compound & symmetry & system & method & result \\
\hline
Fe3 La1 Sn2 & P6/mmm, #191 & - & PBE+rVV10L & D(E) averaged from about 0.2 eV below to about 0.2 eV above EF 0.980 states/eV per atom; spin polarization near EF -19.83 %; largest local magnetic moment (spin contribution) 2.355 μ_B \\
H1 I1 Li6 S2 & C2, #5 & +3% biaxial strain in the (001) plane & PBEsol+D3 & mean atomic volume 18 Å3/atom \\